Calculated properties

## gold (100) surface, bare before adsorption, with 3.0 × 10¹⁴ I atoms/cm² adsorbed, reaction I(g) → I(surface), surface unit cell of 1.34 nm²
rev-vdW-DF2//r2SCAN+rVV10 results
remark: r2SCAN+rVV10 missed its lab check
mean reaction energy (from zero up to this coverage): -2.40 eV

## amorphous mixed oxide of indium, gallium and zinc in the atomic proportions 2:3:1, O atom (bonded to 2 In and 1 Ga; 2.90 Å from the defect) at interstitial H (charge +1; as a hydroxyl; nearest metals Ga at 2.3 Å, In at 2.6 Å, In at 2.7 Å, In at 2.9 Å and In at 2.9 Å)
LAK on r2SCAN geometries results
remark: such values missed their lab check; a learned potential made the glass
quadrupole coupling C_Q of ¹⁷O: 4.84 MHz